Computed values

diamond cubic Si, Se at a substitutional site, charge +1, 1 unpaired electron, no free-carrier scattering, 1e20 defects/cm³ | PBEsol (partly with r²SCAN force constants) + T-matrix and Boltzmann transport (remark: the same calculation in r2SCAN missed its lab check on dopants that give free carriers; leaves out scattering by the defect's spin or reorientation; from a small supercell, whose images affect the defect strongly) | mode-averaged phonon-defect scattering rate at ν = 1 THz 0.32 ns⁻¹ | mode-averaged phonon-defect scattering rate at ν = 1.5 THz 2.0 ns⁻¹ | mode-averaged phonon-defect scattering rate at ν = 2 THz 11 ns⁻¹ | mode-averaged phonon-defect scattering rate at ν = 3 THz 190 ns⁻¹ | mode-averaged phonon-defect scattering rate at ν = 4 THz 92 ns⁻¹ | mode-averaged phonon-defect scattering rate at ν = 6 THz 110 ns⁻¹
3C-SiC in F-43m, cubic, substitutional Zr on the Si site, neutral, 1e20 defects/cm³ | r²SCAN + T-matrix and Boltzmann transport (remark: this method missed its lab check) | mode-averaged phonon-defect scattering rate at ν = 2 THz 0.83 ns⁻¹ | mode-averaged phonon-defect scattering rate at ν = 3 THz 8.3 ns⁻¹ | mode-averaged phonon-defect scattering rate at ν = 4 THz 120 ns⁻¹ | mode-averaged phonon-defect scattering rate at ν = 6 THz 170 ns⁻¹ | mode-averaged phonon-defect scattering rate at ν = 8 THz 98 ns⁻¹ | mode-averaged phonon-defect scattering rate at ν = 12 THz 62 ns⁻¹
alpha-Ga<sub>2</sub>O<sub>3</sub>, V_Ga, charge -3, no free-carrier scattering, 1e20 defects/cm³ | r²SCAN + T-matrix and Boltzmann transport (remark: this method missed its lab check on dopants that give free carriers; the defect's scattering is probably a little low; the change in the bonds probably reaches beyond the atoms calculated; a lower structure may have been missed; this charge state may not be the stable one) | mode-averaged phonon-defect scattering rate at ν = 1.5 THz 3.1 ns⁻¹ | mode-averaged phonon-defect scattering rate at ν = 2 THz 9.7 ns⁻¹ | mode-averaged phonon-defect scattering rate at ν = 3 THz 81 ns⁻¹ | mode-averaged phonon-defect scattering rate at ν = 4 THz 130 ns⁻¹ | mode-averaged phonon-defect scattering rate at ν = 6 THz 130 ns⁻¹ | mode-averaged phonon-defect scattering rate at ν = 8 THz 200 ns⁻¹
wurtzite AlN in P6<sub>3</sub>mc, hexagonal, Fe at an interstitial site, charge +1, 3 unpaired electrons, no free-carrier scattering, 1e20 defects/cm³ | HSE06 (partly with r²SCAN force constants) + T-matrix and Boltzmann transport (remark: the same calculation in r2SCAN missed its lab check on dopants that give free carriers; the defect's scattering is probably a little low; leaves out scattering by the defect's spin or reorientation) | mode-averaged phonon-defect scattering rate at ν = 2 THz 0.79 ns⁻¹ | mode-averaged phonon-defect scattering rate at ν = 3 THz 5.5 ns⁻¹ | mode-averaged phonon-defect scattering rate at ν = 4 THz 32 ns⁻¹ | mode-averaged phonon-defect scattering rate at ν = 6 THz 190 ns⁻¹ | mode-averaged phonon-defect scattering rate at ν = 8 THz 120 ns⁻¹ | mode-averaged phonon-defect scattering rate at ν = 12 THz 140 ns⁻¹
wurtzite ZnO in P6<sub>3</sub>mc, hexagonal, substitutional Au on the Zn site, charge -1, Au relaxed off the site, no free-carrier scattering, 1e20 defects/cm³ | r²SCAN + T-matrix and Boltzmann transport (remark: this method missed its lab check on dopants that give free carriers; the defect's scattering is probably a little low) | mode-averaged phonon-defect scattering rate at ν = 1.5 THz 110 ns⁻¹ | mode-averaged phonon-defect scattering rate at ν = 2 THz 120 ns⁻¹ | mode-averaged phonon-defect scattering rate at ν = 3 THz 70 ns⁻¹ | mode-averaged phonon-defect scattering rate at ν = 4 THz 67 ns⁻¹
sapphire (Al<sub>2</sub>O<sub>3</sub>), substitutional P on the Al site, neutral, 1e20 defects/cm³ | r²SCAN + T-matrix and Boltzmann transport (remark: this method missed its lab check) | mode-averaged phonon-defect scattering rate at ν = 2 THz 0.56 ns⁻¹ | mode-averaged phonon-defect scattering rate at ν = 3 THz 3.3 ns⁻¹ | mode-averaged phonon-defect scattering rate at ν = 4 THz 14 ns⁻¹ | mode-averaged phonon-defect scattering rate at ν = 6 THz 170 ns⁻¹ | mode-averaged phonon-defect scattering rate at ν = 8 THz 160 ns⁻¹ | mode-averaged phonon-defect scattering rate at ν = 12 THz 150 ns⁻¹
zinc-blende GaAs in F-43m, Ta on Ga's site, neutral, 2 unpaired electrons, 1e20 defects/cm³ | HSE06 (partly with r²SCAN force constants) + T-matrix and Boltzmann transport (remark: the same calculation in r2SCAN missed its lab check; leaves out scattering by the defect's spin or reorientation; from a small supercell, whose images affect the defect strongly) | mode-averaged phonon-defect scattering rate at ν = 0.5 THz 0.053 ns⁻¹ | mode-averaged phonon-defect scattering rate at ν = 1 THz 1.2 ns⁻¹ | mode-averaged phonon-defect scattering rate at ν = 1.5 THz 17 ns⁻¹ | mode-averaged phonon-defect scattering rate at ν = 2 THz 93 ns⁻¹ | mode-averaged phonon-defect scattering rate at ν = 3 THz 37 ns⁻¹ | mode-averaged phonon-defect scattering rate at ν = 4 THz 8.3 ns⁻¹
zinc-blende GeSi in F-43m, cubic, substitutional Sb on the Ge site, ordered model, charge +1, no free-carrier scattering, 1e20 defects/cm³ | r²SCAN + T-matrix and Boltzmann transport (remark: this method missed its lab check on dopants that give free carriers; the real, disordered material conducts heat much less well) | mode-averaged phonon-defect scattering rate at ν = 0.5 THz 0.0049 ns⁻¹ | mode-averaged phonon-defect scattering rate at ν = 1 THz 0.095 ns⁻¹ | mode-averaged phonon-defect scattering rate at ν = 1.5 THz 0.70 ns⁻¹ | mode-averaged phonon-defect scattering rate at ν = 2 THz 4.8 ns⁻¹ | mode-averaged phonon-defect scattering rate at ν = 3 THz 47 ns⁻¹ | mode-averaged phonon-defect scattering rate at ν = 4 THz 24 ns⁻¹
zinc-blende InP, substitutional B on the P site, charge -2, no free-carrier scattering, 1e20 defects/cm³ | PBEsol (partly with r²SCAN force constants) + T-matrix and Boltzmann transport (remark: the same calculation in r2SCAN missed its lab check on dopants that give free carriers; the defect's scattering is probably a little low) | mode-averaged phonon-defect scattering rate at ν = 0.5 THz 0.0094 ns⁻¹ | mode-averaged phonon-defect scattering rate at ν = 1 THz 0.26 ns⁻¹ | mode-averaged phonon-defect scattering rate at ν = 1.5 THz 10 ns⁻¹ | mode-averaged phonon-defect scattering rate at ν = 2 THz 53 ns⁻¹ | mode-averaged phonon-defect scattering rate at ν = 3 THz 17 ns⁻¹
c-BN, substitutional C on the B site, neutral, 1 unpaired electron, 1e20 defects/cm³ | HSE06 (partly with r²SCAN force constants) + T-matrix and Boltzmann transport (remark: the same calculation in r2SCAN missed its lab check; leaves out scattering by the defect's spin or reorientation) | mode-averaged phonon-defect scattering rate at ν = 3 THz 0.038 ns⁻¹ | mode-averaged phonon-defect scattering rate at ν = 4 THz 0.13 ns⁻¹ | mode-averaged phonon-defect scattering rate at ν = 6 THz 0.73 ns⁻¹ | mode-averaged phonon-defect scattering rate at ν = 8 THz 2.8 ns⁻¹ | mode-averaged phonon-defect scattering rate at ν = 12 THz 27 ns⁻¹ | mode-averaged phonon-defect scattering rate at ν = 16 THz 67 ns⁻¹
wurtzite BeO in P6<sub>3</sub>mc, hexagonal, substitutional S on the O site, neutral, 1e20 defects/cm³ | r²SCAN + T-matrix and Boltzmann transport (remark: this method missed its lab check) | mode-averaged phonon-defect scattering rate at ν = 3 THz 0.38 ns⁻¹ | mode-averaged phonon-defect scattering rate at ν = 4 THz 1.5 ns⁻¹ | mode-averaged phonon-defect scattering rate at ν = 6 THz 16 ns⁻¹ | mode-averaged phonon-defect scattering rate at ν = 8 THz 120 ns⁻¹ | mode-averaged phonon-defect scattering rate at ν = 12 THz 77 ns⁻¹ | mode-averaged phonon-defect scattering rate at ν = 16 THz 72 ns⁻¹
ZnInGaO<sub>4</sub> in R3m, rhombohedral, substitutional P on the In site, ordered model, charge +2, no free-carrier scattering, 1e20 defects/cm³ | PBEsol (partly with r²SCAN force constants) + T-matrix and Boltzmann transport (remark: the same calculation in r2SCAN missed its lab check on dopants that give free carriers; the defect's scattering is probably a little low; the real, disordered material conducts heat much less well) | mode-averaged phonon-defect scattering rate at ν = 0.5 THz 0.031 ns⁻¹ | mode-averaged phonon-defect scattering rate at ν = 1 THz 0.52 ns⁻¹ | mode-averaged phonon-defect scattering rate at ν = 1.5 THz 3.0 ns⁻¹ | mode-averaged phonon-defect scattering rate at ν = 2 THz 11 ns⁻¹ | mode-averaged phonon-defect scattering rate at ν = 3 THz 77 ns⁻¹ | mode-averaged phonon-defect scattering rate at ν = 4 THz 100 ns⁻¹
C in Fd-3m, Cl on C's site, charge +2, 1 unpaired electron, no free-carrier scattering, 1e20 defects/cm³ | HSE06 (partly with r²SCAN force constants) + T-matrix and Boltzmann transport (remark: the same calculation in r2SCAN missed its lab check on dopants that give free carriers; leaves out scattering by the defect's spin or reorientation; from a small supercell, whose images affect the defect strongly; the force constants are rough) | mode-averaged phonon-defect scattering rate at ν = 4 THz 1.3 ns⁻¹ | mode-averaged phonon-defect scattering rate at ν = 6 THz 15 ns⁻¹ | mode-averaged phonon-defect scattering rate at ν = 8 THz 280 ns⁻¹ | mode-averaged phonon-defect scattering rate at ν = 12 THz 220 ns⁻¹ | mode-averaged phonon-defect scattering rate at ν = 16 THz 140 ns⁻¹ | mode-averaged phonon-defect scattering rate at ν = 24 THz 140 ns⁻¹
rock-salt MgO, substitutional Ga on the Mg site, charge +1, no free-carrier scattering, 1e20 defects/cm³ | HSE06 (partly with r²SCAN force constants) + T-matrix and Boltzmann transport (remark: the same calculation in r2SCAN missed its lab check on dopants that give free carriers; the defect's scattering is probably a little low) | mode-averaged phonon-defect scattering rate at ν = 2 THz 0.37 ns⁻¹ | mode-averaged phonon-defect scattering rate at ν = 3 THz 2.5 ns⁻¹ | mode-averaged phonon-defect scattering rate at ν = 4 THz 14 ns⁻¹ | mode-averaged phonon-defect scattering rate at ν = 6 THz 170 ns⁻¹ | mode-averaged phonon-defect scattering rate at ν = 8 THz 62 ns⁻¹ | mode-averaged phonon-defect scattering rate at ν = 12 THz 76 ns⁻¹